DFT results

With r2SCAN+rVV10, we obtain for a lone Os ad-atom on Zn(0001) (remark: the adatom is partly embedded, or the surface buckles under it) a nearest-neighbor Zn distance at the lowest-energy site of 2.27 Å, a zad − z_top(clean) at the lowest-energy site of 1.33 Å, a net Bader charge at the lowest-energy adsorption site of -0.74 e and an unsigned Hirshfeld spin moment of the adatom in its ground-state adsorption site of 0.00 μ_B.

Calculations on a single Cu adatom on 2 ML pseudomorphic Zn/Cu(100) with r2SCAN+rVV10 (remark: a lower site may have been missed; the adatom is metastable, as it's lower once it enters or rearranges the surface; the adatom is partly embedded, or the surface buckles under it; the added element's arrangement is assumed) yield a nearest-neighbor Zn distance at the lowest-energy site of 2.39 Å, a zad − z_top(clean) at the lowest-energy site of 1.29 Å, a net Bader charge at the lowest-energy adsorption site of -0.15 e and an unsigned Hirshfeld spin moment of the adatom in its ground-state adsorption site of 0.00 μ_B.